Calculated properties

formula  space group  theory  result
Mg5Ag9  Pmma  DFT (r2SCAN)  density 7.31 g/cm³; energy above competing phases 14 meV/atom; cohesive energy 2.61 eV/atom; states at Fermi level 0.30 per eV per atom
ordered BSe₀.₅S₀.₅  R3m, #160  r²SCAN+rVV10  density 3.68 g/cm³; energy above competing phases 38 meV/atom; cohesive energy 4.92 eV/atom
VSi₂O₆  P1̄, #2  r²SCAN+U  density 3.03 g/cm³; energy above competing phases 20 meV/atom
SnHf₃N₂  P6̄m2, #187  DFT (r2SCAN)  density 12.72 g/cm³; cohesive energy 6.64 eV/atom; states at Fermi level 0.262 per eV per atom
Co18Ni14IrCu11  R3m  DFT (r2SCAN)  density 9.59 g/cm³; energy above competing phases 25 meV/atom; cohesive energy 4.54 eV/atom; states at Fermi level 0.70 per eV per atom
YGe₃  Cmcm, #63  DFT-LDA  density 6.54 g/cm³; energy above competing phases -2 meV/atom; states at Fermi level 0.30 per eV per atom
AgAsO₂F₂  Cmmm, #65  DFT (r2SCAN)  density 5.52 g/cm³; energy above competing phases 26 meV/atom; cohesive energy 3.65 eV/atom
CuNi2Te2  Pmm2  DFT (r2SCAN)  density 8.18 g/cm³; energy above competing phases 88 meV/atom; cohesive energy 3.62 eV/atom; states at Fermi level 0.62 per eV per atom
CoHoSi  Pnma, #62  DFT (r2SCAN)  density 8.53 g/cm³; energy above competing phases 33 meV/atom; states at Fermi level 0.66 per eV per atom
RaO  P6₃/mmc, #194  DFT (r2SCAN)  density 7.33 g/cm³; energy above competing phases 39 meV/atom; cohesive energy 4.64 eV/atom
BeMoO4  I-4  DFT (r2SCAN)  density 2.46 g/cm³; energy above competing phases 13 meV/atom; cohesive energy 5.80 eV/atom
SnNiLi  F4̄3m, #216  r²SCAN+rVV10  density 6.01 g/cm³; energy above competing phases 208 meV/atom; cohesive energy 3.46 eV/atom; states at Fermi level 0.53 per eV per atom
In₂YTe₄  R3̄m, #166  r²SCAN+rVV10  density 5.49 g/cm³; energy above competing phases 92 meV/atom; cohesive energy 3.59 eV/atom; states at Fermi level 0.48 per eV per atom
ScRh6SiAs3  P-6m2  DFT (r2SCAN)  density 9.29 g/cm³; energy above competing phases -7 meV/atom; cohesive energy 5.35 eV/atom; states at Fermi level 0.50 per eV per atom
Co₂ThSi₂  I4/mmm, #139  DFT (r2SCAN)  density 8.62 g/cm³; energy above competing phases -103 meV/atom; cohesive energy 5.69 eV/atom; states at Fermi level 0.52 per eV per atom
CaCu3Al2  P6/mmm  DFT (r2SCAN)  density 4.90 g/cm³; energy above competing phases 21 meV/atom; cohesive energy 3.78 eV/atom; states at Fermi level 0.35 per eV per atom